Simulation summary

Calculations on the (100) surface plane of tetragonal CaIrSn3 (space group I4mm, tetragonal) (4.7 Å film) with DFT-r2SCAN yield a surface energy γ of 0.67 J/m².
Calculations on the (110) surface plane of orthorhombic CuAsTe3 (space group Cmc2_1, orthorhombic) (12.4 Å film) with MACE-MPA-0 (machine-learned potential) yield a surface energy γ of 0.16 J/m².
Calculations on the (010) surface plane of monoclinic VMo4 (space group C2/m, monoclinic) (8.7 Å film) with HSEsol+SOC (remark: doubtful: it includes the strain energy of another functional's geometry) yield a surface energy γ of 3.45 J/m².
With DFT-r2SCAN, we obtain for the (110) surface plane of tetragonal Sc4Rh3Cu (space group P4/mmm, tetragonal) (11.2 Å film) a surface energy γ of 1.65 J/m².
Calculations on the (110) surface plane of cubic ZnInSn (space group F-43m, cubic) (9.3 Å film) with DFT-r2SCAN yield a surface energy γ of 0.49 J/m².
With DFT-HSE06, we obtain for the (11-20) surface plane of trigonal LaYZn2In2 (space group P-3m1, trigonal) (4.6 Å film) (remark: doubtful: it includes the strain energy of another functional's geometry) a surface energy γ of 1.09 J/m².
As measured, Au (fcc, Fm-3m) has a mean surface energy of 1.4 J/m² (solid surface tension). With rev-vdW-DF2, we obtain for the (0001) surface plane of rhombohedral Au (space group R-3m, rhombohedral) (7.1 Å film) (remark: doubtful: it includes the strain energy of another functional's geometry) a surface energy γ of 1.05 J/m².
Calculations on the (010) surface plane of orthorhombic AgInHfS3 (space group Cmcm, orthorhombic) (15.0 Å film) with DFT-PBEsol yield a surface energy γ of 0.28 J/m².
With MACE-MPA-0 (machine-learned potential), we obtain for the (100) surface of Rh4CoNi5 (space group C2/m) (6.4 Å film) a surface energy γ of 2.21 J/m².
Calculations on the (100) surface plane of orthorhombic La3Al2Sn2 (space group Immm, orthorhombic) (11.0 Å film) with DFT-r2SCAN yield a surface energy γ of 1.01 J/m².
Calculations on the (100) surface of Ag2AuVS4 (space group I-42m) (8.3 Å film) with MACE-MPA-0 (machine-learned potential) yield a surface energy γ of 0.14 J/m².
Calculations on the (100) surface plane of tetragonal MgSc2Pt2 (space group P4/mbm, tetragonal) (3.7 Å film) with DFT (LDA) yield a surface energy γ of 1.89 J/m².